DFT results

amorphous InGaZnO4 of low density (4.75 g/cm³), O atom (bonded to 2 Ga and 1 Zn; 3.94 Å from the defect) at interstitial H (charge +1; as a hydroxyl; nearest metals Ga at 2.3 Å, Ga at 2.6 Å, In at 2.7 Å, Ga at 2.9 Å and Ga at 3.1 Å) / LAK on r2SCAN geometries (remark: such values missed their lab check; a learned potential made the glass; includes a lasting rearrangement of the glass) / quadrupole coupling C_Q of ¹⁷O: 4.58 MHz